| crystal | system | theory | remark | result |
|---|---|---|---|---|
| Si30C10O55H30 model of organosilicate glass (SiCOH) with a methyl-to-silicon ratio of 1:3 | reaction Si-O + HF → Si-F + H-O of one molecule with one Si-O bond, one bond chosen as representative, 1.62 Å long, coordination 4 O at the attacked Si and 2 Si at the leaving O, angle at that O 132° | transition-state theory on r²SCAN+rVV10 | not checked against measurements; the glass is a bond-switching model; the highest of 2 saddles; no tunnelling or back reaction | log10 of the prefactor in s⁻¹ (including the zero-point term, 900 °C) 11.7 |
| a-SiC:H (42 at.% H, Si40C44H60) | reaction Si-Si + HF → Si-F + H-Si of one molecule with one Si-Si bond, one typical scissile bond of 2.21 Å, first coordination shell of the attacked Si: 1 H, 2 C, 1 Si, of the leaving Si: 3 C, 1 Si at 88°, 100° and 115° from the bond | transition-state theory on r²SCAN+rVV10 | not checked against measurements; the glass is a bond-switching model; other bonds change too; the attacked bond doesn't fully break; no tunnelling or back reaction | log10 of the prefactor in s⁻¹ (including the zero-point term, 900 °C) 12.9 |
| a-SiCN:H with 39 at.% H (modeled as Si36N22C28H54) | reaction Si-N + NH3 → Si-NH2 + H-N of one molecule with one Si-N bond, a single 1.77 Å bond taken as typical, Si under attack has 1 Si–N and 3 Si–C bonds, leaving N bridges 3 Si with angles of 113° and 119° to the attacked bond | transition-state theory on r²SCAN+rVV10 | not checked against measurements; the glass is a bond-switching model; rough, as the saddle's unstable mode wasn't resolved; no tunnelling or back reaction | log10 of the prefactor in s⁻¹ (including the zero-point term, 25 °C) 10.4; log10 of the rate constant in s⁻¹ (once the molecule is beside the bond, 400 °C) -6.7; log10 of the rate per bond in s⁻¹ (in equilibrium with the gas at 1 bar, 400 °C) -9.3; log10 of the prefactor in s⁻¹ (including the zero-point term, 400 °C) 10.3; log10 of the rate constant in s⁻¹ (once the molecule is beside the bond, 900 °C) 0.5; log10 of the rate per bond in s⁻¹ (in equilibrium with the gas at 1 bar, 900 °C) -3.1 |
| SiO2 glass | reaction Si-O + HCl → Si-Cl + H-O of one molecule with one Si-O bond, one bond chosen as representative, 1.62 Å long, coordination 4 O at the attacked Si and 2 Si at the leaving O, angle at that O 140° | transition-state theory on r²SCAN+rVV10 | not checked against measurements; a learned potential made the glass; the attacked bond doesn't fully break; no tunnelling or back reaction | log10 of the prefactor in s⁻¹ (including the zero-point term, 25 °C) 9.9; log10 of the rate constant in s⁻¹ (once the molecule is beside the bond, 400 °C) -4.2; log10 of the rate per bond in s⁻¹ (in equilibrium with the gas at 1 bar, 400 °C) -7.1; log10 of the prefactor in s⁻¹ (including the zero-point term, 400 °C) 10.5; log10 of the rate constant in s⁻¹ (once the molecule is beside the bond, 900 °C) 2.2; log10 of the rate per bond in s⁻¹ (in equilibrium with the gas at 1 bar, 900 °C) -1.7 |